DFT results

Task: estimate the HSE06@PBE result for Cd2BeSSe2 (Imm2, no. 44).
Answer: calculated E_gap 1.9 eV

Q: What does HSE06 give for zircon-type ZrSiO4?
A: The calculated E_gap is 6.7 eV.
As measured, it has a band gap of 6.5 eV (body-centred tetragonal, approximate).

Q: What does MACE-MPA-0 (machine-learned potential) give for the (100) surface of Hg5Se4Te (I-4m2) (8.8 Å film)?
A: The γ_surf is 0.1 J/m2.

Task: estimate the PBE result for a (110) slab of Li3As (Fm-3m, no. 225) (slab thickness = 15.2 Å).
Answer: γ_surf 0.7 J/m2

Task: estimate the HSE06@PBE result for a sheet of InGaSe2 (Pm) (2 layers).
Answer: calculated E_gap 1.8 eV

Task: estimate the PET-OMAD-S (machine-learned potential) result for B2 KCl.
Answer: E_f -1.9 eV per atom
When KCl (Fm-3m) is measured, the formation enthalpy is -436.5 kJ/mol (298 K).

Task: estimate the PBEsol result for a (010) slab of Al2GaInP4 (Cm, no. 8) (slab thickness = 6.0 Å).
Answer: VBM depth below vacuum 5.4 eV

Q: What does WC give for a (010) slab of AlGaInAs3 (Imm2, no. 44) (slab thickness = 4.1 Å)?
A: The electron affinity is 3.7 eV.

Q: What does rev-vdW-DF2 give for a 2D sheet of SnGeSeTe (Pm, no. 6) (1-layer)?
A: The calculated min. direct gap is 0.771 eV.

Task: estimate the RPBE result for Ta_Sn in SnGe2O6 (C2, no. 5) (1/4 substitution) (remark: doubtful: it includes the strain energy of another functional's geometry).
Answer: substitution energy E_sub -3.9 eV

Task: estimate the rVV10 result for BiScSb2Te6 (Cm, no. 8).
Answer: length of lattice vector a 20.71 Å, b-axis length 4.345 Å, lattice parameter c 7.602 Å, density 6.175 g/cm^3, nearest-neighbor distance averaged over all atoms 3.006 Å and angle between the a and c axes of the conventional cell 96.67 °

Q: What does PBE give for F_C in ZrHfC2 (R-3m, no. 166) (with 12.5% fluorine)?
A: The length of lattice vector a is 3.316 Å, the lattice parameter c is 16.25 Å, the average distance from the impurity site to the 6 nearest atoms is 2.441 Å and the volumetric strain based on volume per atom is 0.757 %.

Task: estimate the PBE result for FeMn3La4Si4 (I-42m, no. 121).
Answer: D(E) averaged from about 0.4 eV below to about 0.4 eV above EF 0.941 states/eV per atom, DOS spin polarization near EF -41.56 % and maximum atom-resolved spin moment 1.838 Bohr magnetons

Task: estimate the PBEsol result for a (10-10) slab of LiAgCl2 (R-3m, no. 166) (slab thickness = 8.6 Å).
Answer: electron affinity 4.0 eV

Q: What does revPBE give for hcp Ir (P63/mmc, no. 194)?
A: The D(E) averaged from about 0.2 eV below to about 0.2 eV above EF is 1.226 states/eV per atom.

Q: What does LDA give for a (010) slab of WNbO4 (Cmmm, no. 65) (slab thickness = 7.0 Å)?
A: The D(E) averaged from about 0.2 eV below to about 0.2 eV above EF is 0.482 states/eV per atom.